Simulation summary

amorphous InGaZnO$_4$ cooled from the melt at 3 K/ps, O atom (bonded to 2 In, 1 Ga and 1 Zn; 3.23 Å from the defect) at an O vacancy (charge 0; the missing O was bonded to 1 Ga and 2 Zn; nearest metals Zn at 1.5 Å, Ga at 1.7 Å, Zn at 1.9 Å, Zn at 3.2 Å and Zn at 3.5 Å) / LAK on r²SCAN geometries (remark: such values missed their lab check; a learned potential made the glass) / oxygen-17 quadrupolar coupling C_Q: 2.28 MHz